First-principles data

Calculations on Zn on Si's site next to interstitial Cr in diamond cubic Si (Fd-3m) (net spin 3 μB at charge +1 and 4 μB at charge 0) with r2SCAN (remark: such barriers missed their lab check, and real ones can be far lower) yield a Marcus barrier for electron capture in charge state +1 of 0.64 eV and a Marcus barrier height for hole trapping at the defect with charge 0 of 0.18 eV.
Calculations on Fd-3m diamond doped to a level of 5.5×10²¹/cm³ by replacing 3.12% of its C with Sb (periodic doping, neutral charge state, lattice vectors held at pristine r2SCAN values, -43m symmetry at the dopant) with r2SCAN (remark: not checked against measurements) yield an average bond length around Sb of 1.876 Å, an off-centre displacement of antimony of 0.00 Å and an average first-nearest-neighbor (1NN) distance at the host site prior to substitution of 1.541 Å.
Calculations on the aqueous oxidation of the Si-Sb bond of SiH2(OH)-SbH2 (a cluster model of antimony-doped silicon) by H2O2 with HCl (3 extra waters included explicitly, relative to the preassociated etchant at 1 M, multistep oxidation path) with ωB97M-V/C-PCM//B3LYP-D4 (remark: this method missed its lab check; probably too high, as this functional overestimates saddles with a long O-O bond) yield a Δ‡G at 25 °C (greatest increase from the reactants or any preceding local minimum) of 95.6 kJ/mol and a lg(k/s⁻¹) per bond from Eyring theory at 25 °C and c(preassociated etchant) = 1 mol/L of -4.0.
With r2SCAN ΔSCF, we obtain for an In atom (with a share of the trapped electrons; neighbours O at 2.19, 2.21, 2.24, 2.30 and 2.42 Å; nearest metal In at 2.86 Å; 2.58 Å from the defect) at an O vacancy holding one H (charge -1; as H on metal; the missing O was bonded to 3 In; nearest metals In at 1.4 Å, In at 2.2 Å, In at 2.6 Å, In at 3.6 Å and Ga at 3.8 Å) in amorphous In-Ga-Zn oxide (In:Ga:Zn = 4:1:1) (remark: not checked against measurements; a learned potential made the glass; metals trap two of the electrons, and in HSE06 such forms are almost never as stable as charge +1; includes a lasting rearrangement of the glass; without the cell's charged background, about 0.2 eV higher per unit of positive charge) an In 3d chemical shift in binding energy, referenced to the average of all In sites in the defect-free film of -0.21 eV.
With optB88-vdW//rev-vdW-DF2, we obtain for the surface reaction HfBr(ads) → Hf(ads) + Br(ads) on Hf/N-terminated HfN(100) (remark: this method puts whole depositions too far uphill) a surface reaction energy ΔE, each adsorbate in its own cell of 0.50 eV.
With CCSD(T)//ωB97X-D3(BJ), we obtain for gaseous GaMe2(iBu) (name: isobutyldimethylgallium) (remark: not checked against measurements) an adiabatic ionization potential of 8.14 eV.
Calculations on a hydrogen–indium defect pair (Hᵢ–In(Ge)) in diamond-cubic germanium (lowest-energy configuration for each charge state) with HSE06 (remark: it may have changed its form) yield a ΔEf at +2% biaxial strain in the (001) plane, lowest-energy defect orientation, q = 0 of -260 meV and an E_form(ε = +1%) − E_form(ε = 0), uniaxial σ ∥ [110], q = 0, lowest-energy orientation of -72 meV.
Calculations on MoOCl₄* + Al* → MoOCl₃* + AlCl* on Mo(321) (5.4 Al/nm² precoverage) (surface cell area 1.11 nm²) with r2SCAN+rVV10//rev-vdW-DF2 (remark: the same calculation in rev-vdW-DF2 missed its lab check on clean surfaces' barriers; an adsorbed state may be short-lived; it may split as it lands; only an estimate, as no saddle converged) yield a reaction barrier referenced to the separately adsorbed reactants of 0.43 eV.